Simulation summary

LiZrPt intermetallic (space group Cmcm) was studied in r2SCAN, where its principal component of the electric field gradient at the platinum site equals 7.11 ×10²¹ V/m² and its quadrupole asymmetry parameter for platinum equals 0.92.
Sc4AuGaC2 (space group P-6m2) was studied in r2SCAN, where its principal component of the electric field gradient at the gold site equals 21.6 ×10²¹ V/m², its quadrupole asymmetry parameter for gold equals 0.00, its unsigned quadrupole coupling constant (QCC) of Au equals 285 MHz and its highest zero-field quadrupole resonance frequency of the Au nuclei equals 143 MHz.